Simulation summary

crystal, case, functional, remark, result
Al(CH3)2 adsorbed on Al-terminated θ-CuAl2(001) precovered with 2.2 Me-amd per nm², "1.83 nm² cell, Me-amd: N,N'-dimethylacetamidinate", rev-vdW-DF2, the layer has a lower arrangement that the search missed, shortest bond from adsorbate Al to surface Al 2.62 Å; Al–C bond distance in the adsorbate 2.00 Å; C–H bond distance in the adsorbate 1.10 Å
Al(N(CH3)2) adsorbed on Al/Co-terminated CoAl(110) precovered with 14.3 Al per nm², A = 0.91 nm², rev-vdW-DF2, -, "shortest bond from adsorbate Al to surface Al 2.64 Å; shortest interfacial N–Al bond, adsorbate N to surface Al 2.04 Å; Al–N bond distance in the adsorbate 2.01 Å; C–N bond distance in the adsorbate 1.48 Å"